Calculated properties

detailed balance with unit sticking on RPBE//rev-vdW-DF2 predicts that Mo(110) with adsorbed CH3CHCH2 (remark: the same calculation in rev-vdW-DF2 missed its lab check on binding energies) has a log10 of the desorption rate constant in s⁻¹ (200 °C) of 10.0, a log10 of the desorption rate constant in s⁻¹ (300 °C) of 11.3 and a log10 of the desorption rate constant in s⁻¹ (400 °C) of 12.2.